Calculated properties

Q: What does r²SCAN give for Na3ErY2S6 (C2/m)?
A: The average net Bader charge per Na atom is 0.87 e, the average net Bader charge per Er atom is 1.98 e, the average net Bader charge per Y atom is 2.03 e and the average net Bader charge per S atom is -1.44 e.

Q: What does r²SCAN with spin–orbit coupling give for Hf3Fe7Co2 (R-3m)?
A: The orbital magnetic moment of cobalt with spins along c is 0.142 Bohr magnetons and the Co orbital magnetic moment (spin quantization axis along a) is 0.089 Bohr magnetons.

Q: What does r²SCAN+rVV10 shifted to the HSE06 gap give for C20H20S2 (P-1)?
A: The E_onset (direct absorption, α = 1/μm) is 3.38 eV, the theoretical onset energy in excess of the band gap Eg is 0.01 eV, the E_onset (direct absorption, α = 10/μm) is 3.38 eV, the α at 589 nm (direct transitions only) is 0.00 per μm and the η_max of an ideal 0.5 μm thick solar cell (direct transitions only) is 1.8 %.

Task: estimate the r²SCAN+U result for Zr15VO32 (P1).
Answer: separation of the two highest valence bands in the VBM spin channel 0.87 eV and energy offset to the valence-band maximum of the other spin channel 0.91 eV

Q: What does HSE06 give for Rb2Ac2PaSe6 (C2/m)?
A: The theoretical smallest direct gap is 2.38 eV.

Q: What does r²SCAN give for Sc2ZnSn (P4/mmm)?
A: The average net Bader charge per Sc atom is 1.28 e, the average net Bader charge per Zn atom is -0.99 e and the average net Bader charge per Sn atom is -1.57 e.

Task: estimate the r²SCAN result for SrPd5As2 (Immm).
Answer: electric field gradient (EFG) Vzz at strontium nuclei -1.52 ×10²¹ V/m², EFG asymmetry parameter η at the Sr site 0.59, unsigned quadrupole coupling constant (QCC) of Sr 11.2 MHz, highest-frequency Sr NQR line 1.81 MHz, electric field gradient (EFG) Vzz at arsenic nuclei 10.2 ×10²¹ V/m² and EFG asymmetry parameter η at the As site 0.94

Q: What does r²SCAN give for Zr2Fe3Ni (R-3m) (remark: metallic, and in good metals electrons carry most of the heat)?
A: The Pugh ratio (K/G) is 1.95, the longitudinal wave speed cL is 5.55 km/s, the transverse speed of sound is 3.07 km/s, the average elastic wave velocity vm is 3.42 km/s, the T_Debye is 417 K and the minimal lattice thermal conductivity (k_min) is 1.1 W/m-K.

Q: What does r²SCAN+U+rVV10 give for Na2SrMnI6 (R3)?
A: The formation energy is -1.38 eV/atom.

Task: estimate the r²SCAN result for LaRhF6 (Fm-3m).
Answer: electron occupation of the 5d subshell per lanthanum atom 0.9, centre of gravity of the occupied La 5d states with respect to the top of the valence band -4.67 eV, electron occupation of the 4f subshell per lanthanum atom 0.2, centre of gravity of the occupied La 4f states with respect to the top of the valence band -4.06 eV, electron occupation of the 4d subshell per rhodium atom 7.0 and centre of gravity of the occupied Rh 4d states with respect to the top of the valence band -1.73 eV

Q: What does r²SCAN give for Cu2CdSiSe2S2 (C2)?
A: The electric field gradient (EFG) Vzz at copper nuclei is -1.56 ×10²¹ V/m², the EFG asymmetry parameter η at the Cu site is 0.64, the unsigned quadrupole coupling constant (QCC) of Cu is 8.27 MHz, the highest-frequency Cu NQR line is 4.41 MHz, the electric field gradient (EFG) Vzz at cadmium nuclei is 7.12 ×10²¹ V/m² and the EFG asymmetry parameter η at the Cd site is 0.02.

Task: estimate the r²SCAN+rVV10 result for Ba2MgS3 (Pnma).
Answer: conduction-band effective mass 0.58 mₑ